Relaxed structures from a DFT study of these cases:
- tetrakis(dimethylamido)hafnium adsorbed on a full inhibitor layer of butylphosphonic acid (bound by BuPO3H2 → PC4H10O3* + ½ H2; 4.8 per nm²) on bare Pt(111)
- the reaction Hf(NMe2)4 → Hf(NMe2)3* + NMe2* (Hf(NMe2)4 = tetrakis(dimethylamido)hafnium) at a full inhibitor layer of butylphosphonic acid (bound by BuPO3H2 → PC4H10O3* + ½ H2; 4.8 per nm²) on bare Pt(111)
- the reaction Hf(NMe2)4 → C8H23HfN4* + H* (by C-H scission; Hf(NMe2)4 = tetrakis(dimethylamido)hafnium) at a full inhibitor layer of butylphosphonic acid (bound by BuPO3H2 → PC4H10O3* + ½ H2; 4.8 per nm²) on bare Pt(111)
- the reaction [C4H9O3P]H* + Hf(NMe2)4 → [C4H9O3P]Hf(NMe2)3* + HNMe2 (Hf(NMe2)4 = tetrakis(dimethylamido)hafnium) at a full inhibitor layer of butylphosphonic acid (bound by BuPO3H2 → PC4H10O3* + ½ H2; 4.8 per nm²) on bare Pt(111)
- tetrakis(dimethylamido)hafnium adsorbed on a full inhibitor layer of butylphosphonic acid (bound by BuPO3H2 → PC4H10O3* + ½ H2; 4.8 per nm²), less one molecule per cell, on bare Pt(111)
- the reaction Hf(NMe2)4 → C8H23HfN4* + H* (by C-H scission; Hf(NMe2)4 = tetrakis(dimethylamido)hafnium) at a full inhibitor layer of butylphosphonic acid (bound by BuPO3H2 → PC4H10O3* + ½ H2; 4.8 per nm²), less one molecule per cell, on bare Pt(111)
- the reaction Hf(NMe2)4 → Hf(NMe2)3* + NMe2* (Hf(NMe2)4 = tetrakis(dimethylamido)hafnium) at a full inhibitor layer of butylphosphonic acid (bound by BuPO3H2 → PC4H10O3* + ½ H2; 4.8 per nm²), less one molecule per cell, on bare Pt(111)
- the reaction [C4H9O3P]H* + Hf(NMe2)4 → [C4H9O3P]Hf(NMe2)3* + HNMe2 (Hf(NMe2)4 = tetrakis(dimethylamido)hafnium) at a full inhibitor layer of butylphosphonic acid (bound by BuPO3H2 → PC4H10O3* + ½ H2; 4.8 per nm²), less one molecule per cell, on bare Pt(111)

They can include metastable forms and reference structures, such as a clean host or a free molecule. Learned potentials proposed many of the starting structures, and made any amorphous part.

A slab (C40H104HfN4O24P8Pt100), relaxed in r2SCAN+rVV10 with the first 50 atoms held:
281
Lattice="13.878 0 0 -6.939 12.0187 0 0 0 35" pbc="T T F"
Pt 0 1.602 6
Pt 2.776 1.602 6
Pt 5.551 1.602 6
Pt 8.327 1.602 6
Pt 11.102 1.602 6
Pt -1.388 4.006 6
Pt 1.388 4.006 6
Pt 4.163 4.006 6
Pt 6.939 4.006 6
Pt 9.715 4.006 6
Pt -2.776 6.41 6
Pt 0 6.41 6
Pt 2.776 6.41 6
Pt 5.551 6.41 6
Pt 8.327 6.41 6
Pt -4.163 8.814 6
Pt -1.388 8.814 6
Pt 1.388 8.814 6
Pt 4.163 8.814 6
Pt 6.939 8.814 6
Pt -5.551 11.217 6
Pt -2.776 11.217 6
Pt 0 11.217 6
Pt 2.776 11.217 6
Pt 5.551 11.217 6
Pt 1.388 0.801 8.266
Pt 4.163 0.801 8.266
Pt 6.939 0.801 8.266
Pt 9.715 0.801 8.266
Pt 12.49 0.801 8.266
Pt 0 3.205 8.266
Pt 2.776 3.205 8.266
Pt 5.551 3.205 8.266
Pt 8.327 3.205 8.266
Pt 11.102 3.205 8.266
Pt -1.388 5.609 8.266
Pt 1.388 5.609 8.266
Pt 4.163 5.609 8.266
Pt 6.939 5.609 8.266
Pt 9.715 5.609 8.266
Pt -2.776 8.012 8.266
Pt 0 8.012 8.266
Pt 2.776 8.012 8.266
Pt 5.551 8.012 8.266
Pt 8.327 8.012 8.266
Pt -4.163 10.416 8.266
Pt -1.388 10.416 8.266
Pt 1.388 10.416 8.266
Pt 4.163 10.416 8.266
Pt 6.939 10.416 8.266
Pt 0.018 0.033 10.515
Pt 2.792 0.003 10.533
Pt 8.328 0.023 10.525
Pt 11.111 0 10.482
Pt -1.363 2.407 10.542
Pt 4.164 2.397 10.52
Pt 6.965 2.389 10.537
Pt 9.712 2.404 10.519
Pt -2.754 4.817 10.528
Pt 0.031 4.796 10.545
Pt 5.536 4.785 10.51
Pt 8.332 4.818 10.49
Pt -4.136 7.204 10.536
Pt -1.395 7.198 10.522
Pt 1.386 7.215 10.518
Pt 4.159 7.194 10.482
Pt 6.952 7.229 10.523
Pt -2.775 9.627 10.523
Pt 0.019 9.604 10.53
Pt 2.767 9.61 10.51
Pt 5.577 9.607 10.517
Pt 8.322 9.612 10.519
Pt -1.397 11.999 10.516
Pt 1.371 2.423 10.606
Pt 2.774 4.759 10.579
Pt 2.795 6.393 12.745
Pt 5.56 6.403 12.747
Pt 4.169 8.798 12.732
Pt 5.535 11.211 12.743
Pt 2.759 1.617 12.778
Pt 5.571 1.582 12.755
Pt 11.106 1.608 12.751
Pt -1.407 4.01 12.796
Pt 6.974 4.014 12.755
Pt 9.727 4.007 12.768
Pt -0.011 6.418 12.765
Pt 8.315 6.404 12.776
Pt -4.168 8.818 12.766
Pt -1.386 8.81 12.763
Pt -5.553 11.212 12.752
Pt 0.022 11.219 12.758
Pt 2.795 11.215 12.753
Pt 4.205 3.973 12.941
Pt 1.403 8.803 12.942
Pt -0.017 1.568 13.014
Pt 8.339 1.605 13.004
Pt -2.797 6.419 12.982
Pt 6.929 8.817 12.969
Pt -2.77 11.212 12.964
Pt 1.337 4.056 13.083
C 8.674 1.611 15.041
C 4.501 3.752 14.969
C -2.75 6.461 15.041
C 1.63 8.858 14.99
C 6.948 8.906 15.027
C -2.615 11.208 15.017
C -0.043 1.227 15.05
H 9.719 1.924 15.138
H 5.338 3.069 15.115
C 1.413 4.422 15.123
H 0.369 10.601 15.133
H -0.026 0.142 15.2
H 2.364 4.938 15.236
H -4.077 8.15 15.248
H 2.626 9.283 15.156
H 5.332 10.341 15.243
H -1.659 11.701 15.228
H 3.602 3.248 15.33
H 4.098 5.856 15.336
H 0.166 6.173 15.276
H -1.804 6.954 15.284
H 1.643 7.822 15.343
H 7.798 9.553 15.271
H -2.528 10.158 15.32
H 8.61 0.566 15.365
H 3.019 0.874 15.351
H 0.921 1.615 15.384
H -1.435 2.843 15.446
H 7.601 3.462 15.419
H -2.69 5.416 15.364
H 7.184 7.892 15.364
H 5.771 5.397 15.549
H 1.501 3.432 15.582
H 9.055 6.604 15.625
H 4.879 8.681 15.595
C 4.741 5.05 15.714
C -3.892 7.177 15.728
C 5.691 9.412 15.709
C 0.588 9.688 15.708
H -4.668 11.34 15.685
H 11.793 1.243 15.751
C 12.7 1.854 15.844
C 0.359 5.245 15.836
H -0.365 9.148 15.775
C -3.728 11.898 15.776
C 7.801 2.501 15.912
H -0.598 4.72 15.891
H 6.828 2.028 16.09
H 9.398 3.38 17.044
H 2.022 10.656 16.969
C 1.084 10.104 17.09
C 3.61 0.033 17.244
C 8.522 2.752 17.242
C 4.468 4.859 17.2
C 0.846 5.614 17.25
H 1.761 6.209 17.157
C -3.567 7.419 17.204
C 5.966 9.673 17.191
H -0.095 11.915 17.231
H 4.487 0.691 17.294
C -0.757 1.991 17.31
H 0.162 2.583 17.348
H 3.469 4.434 17.333
H -2.63 7.982 17.268
H 6.72 10.465 17.281
H -4.873 9.137 17.362
H -0.471 7.317 17.507
H 4.25 10.96 17.541
H 2.03 1.467 17.648
H 8.901 1.797 17.622
H 5.155 4.117 17.615
H 6.403 8.779 17.646
H -3.016 11.081 17.643
H -0.514 1.008 17.727
H -3.405 6.464 17.717
H 5.477 6.711 17.738
H 3.721 6.83 17.683
H 1.314 9.22 17.693
H -2.08 3.644 17.753
H 1.115 4.706 17.802
C 0.077 11 17.809
H 8.28 7.642 17.946
C -4.663 8.212 17.91
H -0.893 10.501 17.919
H 7.258 4.371 17.962
C 4.55 6.174 17.969
C -0.193 6.403 18.048
H 3.967 9.271 17.96
C 4.718 10.069 17.977
C 2.499 0.6 18.126
C 12.076 2.677 18.189
H -1.114 5.823 18.169
H 11.159 2.085 18.262
C 7.642 3.405 18.311
H -5.232 11.888 18.323
H 6.781 2.774 18.557
O 8.932 0.081 19.412
P 0.613 11.484 19.442
O 4.044 2.369 19.515
P -4.234 8.684 19.586
P 3.133 1.198 19.69
O 9.476 4.896 19.703
P 4.518 5.907 19.744
P 0.293 6.93 19.703
O 1.414 7.952 19.672
O -2.918 9.402 19.661
P 5.108 10.47 19.682
P 8.52 3.74 19.839
H 3.769 3.78 19.832
O 6.05 11.616 19.756
P -1.218 2.999 19.869
O 0.265 3.306 19.876
O 6.59 0.556 20.001
H 9.076 1.563 19.969
O 3.526 4.764 20.049
H 9.497 6.492 20.116
H -1.495 8.265 20.064
H 0.938 9.37 20.101
O -5.315 9.7 20.109
H -3.125 11.081 20.113
H 3.094 11.224 20.094
H 5.64 0.327 20.159
H 10.974 4.426 20.172
H 2.949 7.444 20.166
O 3.989 0.02 20.336
O 9.331 2.487 20.276
H 0.545 4.777 20.279
O 5.909 5.755 20.27
O 5.809 9.194 20.325
H 7.657 9.374 20.278
H 12.61 0.892 20.441
H 1.311 2.164 20.406
O -1.952 4.256 20.425
O 3.895 7.208 20.405
O -0.999 7.483 20.398
O 0.505 10.25 20.381
O 9.551 7.418 20.486
H 5.184 8.454 20.502
O 3.778 10.591 20.485
O 0.745 5.731 20.556
O 1.949 1.434 20.673
H 6.708 4.696 20.725
O 12.3 1.801 20.786
O 7.432 3.957 20.964
H 1.83 11.69 22.216
H 10.405 5.73 22.326
H 3.659 4.157 22.489
H 8.681 6.07 22.494
H -0.508 11.59 22.511
H 9.68 1.135 22.591
H 4.413 2.569 22.606
C 8.863 0.496 22.932
N 7.619 1.236 23.032
C 9.541 5.615 22.991
H 4.978 6.157 22.985
H 11.247 3.45 23.113
C 4.344 3.546 23.091
N 5.641 4.165 23.204
C 6.503 0.346 23.284
H 5.553 0.888 23.293
Hf 7.511 3.252 23.29
N 9.285 4.227 23.3
C 5.561 5.527 23.671
H 6.558 5.973 23.761
H 9.151 0.048 23.895
C 10.451 3.572 23.86
H 9.755 6.202 23.899
H 3.869 3.408 24.077
H 10.197 2.579 24.245
H -0.336 11.85 24.251
H 10.869 4.146 24.701
H 5.084 5.59 24.663
H 5.716 1.983 25.323
N 7.364 3.286 25.384
H 8.905 4.628 25.82
C 6.256 2.622 26.023
C 8.081 4.117 26.314
H 5.536 3.346 26.438
H 7.42 4.878 26.761
H 6.593 1.992 26.86
H 8.484 3.529 27.154

A slab (C40H104HfN4O24P8Pt100), relaxed in r2SCAN+rVV10 with the first 50 atoms held:
281
Lattice="13.878 0 0 -6.939 12.0187 0 0 0 35" pbc="T T F"
Pt 0 1.602 6
Pt 2.776 1.602 6
Pt 5.551 1.602 6
Pt 8.327 1.602 6
Pt 11.102 1.602 6
Pt -1.388 4.006 6
Pt 1.388 4.006 6
Pt 4.163 4.006 6
Pt 6.939 4.006 6
Pt 9.715 4.006 6
Pt -2.776 6.41 6
Pt 0 6.41 6
Pt 2.776 6.41 6
Pt 5.551 6.41 6
Pt 8.327 6.41 6
Pt -4.163 8.814 6
Pt -1.388 8.814 6
Pt 1.388 8.814 6
Pt 4.163 8.814 6
Pt 6.939 8.814 6
Pt -5.551 11.217 6
Pt -2.776 11.217 6
Pt 0 11.217 6
Pt 2.776 11.217 6
Pt 5.551 11.217 6
Pt 1.388 0.801 8.266
Pt 4.163 0.801 8.266
Pt 6.939 0.801 8.266
Pt 9.715 0.801 8.266
Pt 12.49 0.801 8.266
Pt 0 3.205 8.266
Pt 2.776 3.205 8.266
Pt 5.551 3.205 8.266
Pt 8.327 3.205 8.266
Pt 11.102 3.205 8.266
Pt -1.388 5.609 8.266
Pt 1.388 5.609 8.266
Pt 4.163 5.609 8.266
Pt 6.939 5.609 8.266
Pt 9.715 5.609 8.266
Pt -2.776 8.012 8.266
Pt 0 8.012 8.266
Pt 2.776 8.012 8.266
Pt 5.551 8.012 8.266
Pt 8.327 8.012 8.266
Pt -4.163 10.416 8.266
Pt -1.388 10.416 8.266
Pt 1.388 10.416 8.266
Pt 4.163 10.416 8.266
Pt 6.939 10.416 8.266
Pt 0.014 0.021 10.514
Pt 8.326 0.031 10.539
Pt -1.362 2.4 10.538
Pt 4.167 2.39 10.511
Pt 6.966 2.389 10.535
Pt 9.713 2.403 10.516
Pt -2.751 4.817 10.519
Pt 0.034 4.796 10.535
Pt 5.538 4.79 10.505
Pt 8.334 4.823 10.484
Pt -4.135 7.208 10.534
Pt -1.393 7.203 10.52
Pt 1.386 7.226 10.521
Pt 4.156 7.201 10.486
Pt 6.95 7.231 10.522
Pt -2.777 9.627 10.528
Pt 0.016 9.612 10.533
Pt 2.755 9.612 10.53
Pt 5.565 9.602 10.523
Pt 8.317 9.608 10.521
Pt -4.148 12.011 10.534
Pt -1.398 11.995 10.518
Pt 4.165 12.013 10.484
Pt 1.375 2.414 10.589
Pt 2.778 4.766 10.572
Pt 5.58 1.574 12.749
Pt 11.107 1.606 12.749
Pt 6.978 4.022 12.744
Pt 2.79 6.401 12.749
Pt 5.552 6.409 12.744
Pt 5.525 11.204 12.746
Pt 2.761 1.602 12.767
Pt -1.396 4.003 12.783
Pt 9.735 4.017 12.753
Pt -0.002 6.413 12.755
Pt 8.315 6.413 12.771
Pt -4.17 8.816 12.772
Pt -1.388 8.814 12.766
Pt 4.146 8.801 12.762
Pt -5.554 11.202 12.755
Pt 0.018 11.227 12.768
Pt 2.785 11.221 12.771
Pt 4.212 3.957 12.909
Pt -0.017 1.556 12.994
Pt 8.344 1.64 13.033
Pt 1.355 4.037 13.027
Pt -2.788 6.416 12.963
Pt 1.384 8.819 12.993
Pt 6.916 8.817 12.978
Pt -2.773 11.208 12.989
C 4.564 3.682 14.926
C -0.019 1.194 15.027
H 5.393 2.982 15.046
C -2.738 6.387 15.02
C 6.93 8.896 15.037
C -2.594 11.229 15.044
C 8.756 1.798 15.058
H 9.799 2.134 15.089
C 1.479 4.342 15.068
C 1.284 8.792 15.059
H 13.81 0.109 15.17
H 2.448 4.822 15.178
H 0.263 6.107 15.225
H 0.31 10.698 15.238
H -1.646 11.747 15.229
H 0.979 1.513 15.335
H 3.667 3.194 15.312
H -2.672 5.332 15.31
H 4.167 5.775 15.323
H -1.794 6.875 15.284
H -4.035 8.083 15.314
H 0.408 8.178 15.291
H 7.811 9.501 15.282
H 5.369 10.395 15.268
H 8.733 0.767 15.418
H 3.022 0.878 15.369
H -1.31 2.884 15.45
H 5.858 5.338 15.389
H 7.12 7.869 15.366
H 2.181 8.265 15.404
H -2.477 10.184 15.356
H 1.539 3.341 15.503
H 7.73 3.67 15.492
H 2.043 10.752 15.522
C 4.852 4.979 15.645
H 9.051 6.532 15.554
H 4.857 8.757 15.638
C -3.887 7.073 15.724
C 5.7 9.455 15.732
C 1.143 10.153 15.708
H 11.857 1.327 15.831
C 0.471 5.194 15.802
H -4.638 11.343 15.761
C -3.704 11.916 15.816
C -1.081 1.893 15.858
H -0.489 4.686 15.924
C 7.925 2.697 15.962
H 6.95 2.241 16.17
H 1.961 6.184 16.99
H 9.597 3.487 17.064
H 7.656 0.208 17.244
C 4.723 4.81 17.151
C 1.053 5.596 17.165
C -3.586 7.185 17.219
C 6.031 9.708 17.204
C 0.889 10.06 17.218
C 3.675 0.1 17.268
H 4.584 0.712 17.257
C -0.566 2.036 17.293
H 0.398 2.55 17.256
C 8.701 2.891 17.276
H -2.607 7.662 17.336
H 6.803 10.486 17.263
H 3.741 4.384 17.386
H -0.286 7.266 17.402
H 0.177 9.256 17.423
H 5.461 4.088 17.51
H 5.793 6.648 17.537
H -4.768 8.983 17.482
H 9.069 1.912 17.603
H 4.04 6.806 17.58
H 6.475 8.805 17.631
H -0.775 11.39 17.637
H -0.379 1.045 17.719
H 2.325 1.741 17.712
H 1.355 4.704 17.724
H -3.506 6.186 17.663
H 1.813 9.787 17.731
H 4.345 11.013 17.675
H -2.993 11.152 17.712
H -1.701 3.812 17.784
C 0.306 11.363 17.779
C 4.871 6.149 17.857
C 0.079 6.422 17.996
H 8.279 7.509 17.998
C -4.627 8.013 17.971
H 4.085 9.317 18.103
C 4.836 10.114 18.066
C 2.647 0.794 18.161
C -1.494 2.824 18.212
H 7.644 4.574 18.215
H 1.749 0.186 18.32
H 11.424 2.324 18.345
H -0.807 5.843 18.277
C 7.907 3.533 18.421
H 6.976 2.997 18.605
O 2.065 7.837 19.227
P 0.707 7.14 19.524
P 0.679 11.69 19.5
O 4.618 2.01 19.595
O -2.729 9.01 19.606
O 2.168 11.927 19.639
P 4.94 6.02 19.657
H 2.945 7.566 19.727
P -4.117 8.305 19.663
P 5.378 10.468 19.746
P 3.364 1.196 19.759
H 5.974 1.264 19.778
O 0.662 3.516 19.75
H 4.285 3.93 19.846
O 9.874 4.72 19.848
H -1.877 8.517 19.805
O 6.386 11.572 19.751
O 6.949 1.017 19.914
H 9.469 1.39 19.896
P -0.788 3.084 19.852
O 9.818 2.338 19.984
P 8.838 3.548 19.964
O 3.937 4.826 20.037
O -0.306 8.155 20.002
O 6.333 5.74 20.109
H 9.673 5.718 20.134
O 4.293 7.283 20.236
O -4.996 9.494 20.236
H 0.053 9.605 20.207
H 13.093 0.891 20.329
H 1.662 2.553 20.283
H -2.509 4.354 20.347
H 0.902 5.07 20.263
O 6.074 9.162 20.299
H 7.916 9.321 20.319
H 3.328 11.132 20.261
H 5.413 8.381 20.365
O 0.121 10.6 20.435
O 9.705 7.066 20.487
H -3.848 11.175 20.509
O -3.164 11.865 20.459
O -1.544 4.255 20.552
O 0.955 6.019 20.572
O -0.989 1.823 20.718
O 2.296 1.844 20.671
O 4.132 10.663 20.654
O 7.992 3.638 21.198
H 6.054 4.784 21.671
H 8.234 1.141 22.111
H 5.877 2.438 22.059
H 4.285 3.196 22.211
H 9.944 0.77 22.393
H -2.746 6.325 22.518
C 5.286 3.141 22.647
N 5.938 4.465 22.648
H 9.067 7.65 22.71
C 9.011 1.093 22.874
H 4.1 5.492 22.888
H -2.705 4.687 23.183
Hf 8.097 4.095 23.32
C 5.095 5.453 23.341
C -3.1 5.692 23.34
H 5.543 6.443 23.259
N 9.329 5.673 23.391
N 9.168 2.373 23.522
H 7.662 6.957 23.519
C 8.758 6.998 23.533
H 8.733 0.312 23.597
H 5.198 2.783 23.674
H 11.143 2.047 24.184
H -2.675 6.086 24.275
H 5.008 5.181 24.393
H 9.058 7.467 24.481
C 10.158 2.328 24.58
H 10.252 3.299 25.073
H 7.001 1.957 25.192
N 7.39 4.02 25.281
H 9.887 1.59 25.35
H 7.677 6.042 25.775
C 6.896 2.8 25.879
H 5.836 2.881 26.168
C 7.303 5.117 26.216
H 6.269 5.294 26.551
H 7.453 2.552 26.796
H 7.895 4.915 27.122

A slab (C32H80O24P8Pt100), relaxed in r2SCAN+rVV10 with the first 50 atoms held:
244
Lattice="13.878 0 0 -6.939 12.0187 0 0 0 27.5" pbc="T T F"
Pt 0 1.602 6
Pt 2.776 1.602 6
Pt 5.551 1.602 6
Pt 8.327 1.602 6
Pt 11.102 1.602 6
Pt -1.388 4.006 6
Pt 1.388 4.006 6
Pt 4.163 4.006 6
Pt 6.939 4.006 6
Pt 9.715 4.006 6
Pt -2.776 6.41 6
Pt 0 6.41 6
Pt 2.776 6.41 6
Pt 5.551 6.41 6
Pt 8.327 6.41 6
Pt -4.163 8.814 6
Pt -1.388 8.814 6
Pt 1.388 8.814 6
Pt 4.163 8.814 6
Pt 6.939 8.814 6
Pt -5.551 11.217 6
Pt -2.776 11.217 6
Pt 0 11.217 6
Pt 2.776 11.217 6
Pt 5.551 11.217 6
Pt 1.388 0.801 8.266
Pt 4.163 0.801 8.266
Pt 6.939 0.801 8.266
Pt 9.715 0.801 8.266
Pt 12.49 0.801 8.266
Pt 0 3.205 8.266
Pt 2.776 3.205 8.266
Pt 5.551 3.205 8.266
Pt 8.327 3.205 8.266
Pt 11.102 3.205 8.266
Pt -1.388 5.609 8.266
Pt 1.388 5.609 8.266
Pt 4.163 5.609 8.266
Pt 6.939 5.609 8.266
Pt 9.715 5.609 8.266
Pt -2.776 8.012 8.266
Pt 0 8.012 8.266
Pt 2.776 8.012 8.266
Pt 5.551 8.012 8.266
Pt 8.327 8.012 8.266
Pt -4.163 10.416 8.266
Pt -1.388 10.416 8.266
Pt 1.388 10.416 8.266
Pt 4.163 10.416 8.266
Pt 6.939 10.416 8.266
Pt 0.013 0.033 10.512
Pt 2.788 0.006 10.53
Pt 8.327 0.021 10.519
Pt 11.108 0.005 10.487
Pt -1.374 2.41 10.546
Pt 4.154 2.405 10.514
Pt 6.955 2.396 10.517
Pt 9.706 2.404 10.53
Pt -2.754 4.821 10.531
Pt 0.03 4.799 10.548
Pt 5.531 4.794 10.506
Pt 8.336 4.823 10.487
Pt -4.132 7.206 10.538
Pt -1.392 7.197 10.527
Pt 1.386 7.217 10.526
Pt 4.157 7.199 10.484
Pt 6.953 7.23 10.521
Pt -2.775 9.625 10.522
Pt 0.017 9.599 10.528
Pt 2.765 9.612 10.514
Pt 5.574 9.609 10.517
Pt 8.324 9.613 10.517
Pt -1.399 11.998 10.508
Pt 1.366 2.426 10.596
Pt 2.773 4.767 10.584
Pt 5.556 1.584 12.729
Pt 6.976 4.024 12.733
Pt 5.562 6.414 12.745
Pt 4.164 8.805 12.739
Pt -5.558 11.218 12.75
Pt 0.014 11.216 12.746
Pt 5.528 11.216 12.744
Pt 2.753 1.626 12.776
Pt 11.088 1.614 12.778
Pt -1.406 4.016 12.8
Pt 9.731 4.014 12.771
Pt -0.007 6.423 12.777
Pt 2.795 6.402 12.753
Pt 8.322 6.414 12.776
Pt -4.169 8.821 12.769
Pt -1.387 8.814 12.769
Pt 2.789 11.223 12.758
Pt -2.778 11.213 12.949
Pt -0.027 1.575 12.992
Pt 8.318 1.606 12.977
Pt 4.223 3.977 12.954
Pt -2.795 6.431 13.01
Pt 1.397 8.819 12.969
Pt 6.929 8.822 12.96
Pt 1.351 4.055 13.064
C -0.07 1.23 15.027
C 8.174 1.573 15.038
C 4.628 3.776 14.976
C 1.646 8.924 15.02
C 6.976 8.911 15.018
C -2.611 11.218 15.003
H 5.497 3.123 15.104
C 1.46 4.383 15.108
C -2.725 6.499 15.075
H 13.723 0.149 15.178
H 2.447 4.824 15.223
H 0.301 6.202 15.25
H 2.651 9.337 15.157
H 7.839 9.547 15.246
H 5.365 10.354 15.235
H 0.423 10.696 15.197
H -1.626 11.654 15.199
H 3.078 0.939 15.288
H 7.164 1.207 15.262
H 0.932 1.523 15.348
H -1.787 7.018 15.295
H -4.117 8.138 15.315
H -2.582 10.168 15.312
H 8.895 0.815 15.365
H -1.293 2.976 15.415
H 3.759 3.247 15.377
H 7.738 3.669 15.366
H -2.627 5.456 15.393
H 5.816 5.529 15.393
H 4.093 5.838 15.38
H 1.653 7.892 15.382
H 7.205 7.894 15.351
H 9.441 3.255 15.486
H 1.478 3.383 15.549
C 8.43 2.896 15.729
C 4.847 5.098 15.682
H 9.094 6.562 15.722
H 4.922 8.703 15.651
C 5.737 9.436 15.715
H -4.628 11.441 15.747
H 11.783 1.454 15.753
C -1.128 1.971 15.822
C 0.47 5.277 15.825
C -3.877 7.176 15.79
C 0.633 9.774 15.76
C -3.673 11.981 15.761
H -0.509 4.802 15.927
H -0.327 9.249 15.851
H 2.089 10.763 16.978
H 1.964 6.206 17.059
C 1.187 10.163 17.133
C 3.748 0.186 17.196
H 4.617 0.855 17.165
C 4.777 4.919 17.196
C 1.035 5.647 17.208
C 6.075 9.741 17.175
H 6.845 10.522 17.204
C -0.655 2.083 17.274
H 0.314 2.589 17.275
C 8.301 2.756 17.251
C -3.502 7.43 17.256
H -2.659 8.131 17.283
H -0.115 11.87 17.433
H 7.275 2.485 17.526
H 3.88 4.348 17.455
H 5.62 4.312 17.545
H -0.211 7.401 17.52
H 8.939 1.929 17.581
H 9.677 4.386 17.566
H 5.578 6.895 17.602
H -5.107 8.847 17.604
H 6.521 8.854 17.636
H 4.399 11.069 17.577
H -2.849 11.254 17.616
H -0.482 1.086 17.692
H 2.206 1.646 17.66
H -1.794 3.857 17.748
H -3.144 6.5 17.712
H 3.819 6.801 17.676
H 1.5 9.267 17.677
H 1.3 4.736 17.754
H 7.993 4.847 17.778
C 4.742 6.262 17.916
C 8.715 4.043 17.963
C 0.071 6.482 18.049
C 4.878 10.183 18.009
C 0.197 10.97 17.974
C 2.686 0.775 18.119
C 9.227 7.985 18.102
H 4.116 9.397 18.067
C -1.6 2.866 18.177
H -0.859 5.933 18.237
H -0.707 10.394 18.202
H 11.314 2.365 18.289
H 8.445 7.233 18.254
H 1.898 0.052 18.352
O 9.179 0.157 19.328
O 4.32 2.525 19.396
P 0.894 11.521 19.54
O 1.838 7.981 19.571
O -3.292 9.815 19.567
O 6.412 11.704 19.648
P 3.411 1.372 19.653
O 0.571 3.425 19.721
P 4.874 6.062 19.701
P 0.684 7.007 19.667
P -4.067 8.557 19.714
P 5.392 10.621 19.677
H 9.335 1.682 19.811
P -0.909 3.125 19.832
P 8.932 3.912 19.753
H 4.16 3.92 19.851
O 9.681 2.587 20.064
O 3.96 4.896 20.128
O 6.311 5.991 20.089
H 3.277 7.561 20.11
H -3.024 11.246 20.088
H 3.397 11.43 20.099
O 6.895 0.562 20.176
H 0.899 4.838 20.197
O 9.843 5.023 20.207
H 1.339 9.454 20.176
O 4.239 0.174 20.264
H 5.929 0.369 20.277
H -3.593 6.501 20.325
O -3.146 7.407 20.278
O 4.241 7.361 20.347
O -0.479 7.801 20.34
O 6.046 9.327 20.316
H 12.992 0.997 20.351
H 1.617 2.346 20.38
O 7.554 3.855 20.435
H -2.582 4.498 20.431
H 7.007 4.726 20.364
H -1.402 7.466 20.364
O -1.581 4.367 20.475
O 1.108 5.786 20.5
H 5.399 8.589 20.475
H 7.748 8.951 20.493
O 0.965 10.316 20.515
O 4.118 10.867 20.528
O 2.261 1.636 20.668
O 12.669 1.891 20.713
O 8.625 8.575 20.724
